DFT results

Within hybrid DFT (HSE06), a Hg substitutional on Na (Hg_Na) (site 2 of 2) in Na2TaNbO6 (C2) (25% Hg) is found to have a theoretical ε(lowest unoccupied) − ε(highest occupied) of 1.186 eV, a net spin magnetisation per cell of 1 μ_B and a largest local magnetic moment (spin contribution) of 0.447 μ_B.
A neutral Sn-on-Ti antisite (Sn_Ti) in TiSnS3Se (P3m1) (24-atom cell) was studied in r²SCAN+rVV10, where its theoretical ε(lowest unoccupied) − ε(highest occupied) equals 0.000 eV.
Within DFT (PBE), Pb substituting for Al in CuAlSi2N4 (I-4) (1 in 4) is found to have a theoretical ε(lowest unoccupied) − ε(highest occupied) of 0.000 eV.
Within DFT-LDA, Sc5AlN6 (P2/m) is found to have a theoretical ε(lowest unoccupied) − ε(highest occupied) of 0.028 eV.